Computed values

- ordered Ga₀.₂In₀.₈P₀.₄As₀.₆ (Imm2), biaxial ε∥ = +1%, (001) plane: HSE theoretical Eg^dir 0.770 eV, energy difference ΔE with respect to the unstrained lattice 1.511 meV/atom, mean in-plane normal stress in the tension-positive convention 0.916 GPa
- CoAl₂ (I4/mmm): r²SCAN calculated density 5.000 g/cm3, ⟨dNN⟩ 2.476 angstrom, unit cell dimension a 3.002 angstrom, unit-cell parameter c 8.322 angstrom, avg. NN distance at the Co site (14 neighbors) 2.685 angstrom